Computed values

Q: What does r2SCAN ΔSCF on r2SCAN+rVV10 geometries give for a C atom (bonded to 3 H and C; C-C 1.52 Å) of intact adsorbed Hf(NEtMe)4 on F-terminated m-HfO2(-111) (18.3 F nm⁻²) (coverage 0.76 per nm²) (remark: not checked against measurements; the surface is metastable, as it has a lower form; a bond of the surface opens)?
A: The C 1s BE shift referenced to C attached to 3 H and one C in TEMAHf vapor is 1.67 eV, the ground-state (initial-state) contribution to the C 1s CLS relative to C bonded to 3 H and C in gas-phase Hf(NEtMe)4 is 2.48 eV and the C 1s CLS final-state contribution (ref. C bonded to 3 H and C, gaseous Hf(NEtMe)4) is -0.81 eV.

Q: What does PBEsol give for the band of the C-H stretch of CH2 bonded to two C (the lower in wavenumber of 2 such; one mode per cell) at the reacting site after the step Ru(chd)(CO)3 → Ru(chd)(CO)2* + CO (chd = 1,3-cyclohexadiene) on α-cristobalite SiO2(101) with 4.9 single silanols per nm² (1.6 nm² cell) (remark: such values missed their lab check in r2SCAN+rVV10; the product may have lower forms)?
A: The harmonic vibrational wavenumber ν̃ is 2925 cm-1.